r2SCAN+rVV10 predicts that NaNbSe$_{2}$ [P$\bar{6}$m2, No. 187] has a net moment of 0.0 μB/atom.
rev-vdW-DF2 predicts that YAlTe$_{3}$ [R3m, No. 160] has a volume of 33 Å³/atom.
HSE06 gives lead tetrafluoride [I4$_{1}$/a, No. 88] a theoretical least direct gap of 3.60 eV.
HSE06 gives Be5Ga2Te8 [I-4m2] a theoretical band gap of 1.1 eV.
r2SCAN+D4 predicts that S$_{2}$O$_{7}$I$_{3}$Cl$_{3}$ [P1, No. 1] has an energy of formation of -0.7 eV/atom.
PBE gives PdP$_{2}$O$_{6}$ [I4$_{1}$22, No. 98] an energy of formation of -1.6 eV/atom.
HSE06 gives CaCdF$_{4}$ [P4/mmm, No. 123] a theoretical band gap of 6.4 eV.
r2SCAN predicts that Zn$_{3}$CrS$_{4}$ [P$\bar{4}$3m, No. 215] has a volume of 20 Å³/atom.
PBE predicts that magnesium pyrosulfate [P2$_{1}$, No. 4] has a density of 2.33 g/cm³, an energy above competing phases of -68 meV/atom and a cohesive energy of 4.58 eV/atom.
r2SCAN gives Ba$_{2}$LaF$_{7}$ [P6$_{3}$/mmc, No. 194] a net moment of 0.0 μB/atom.
r2SCAN gives AuInP2 [C2221] a net moment of 0.0 μB/atom.
r2SCAN+U predicts that RbPdCrF$_{6}$ [Amm2, No. 38] has a volume of 16 Å³/atom.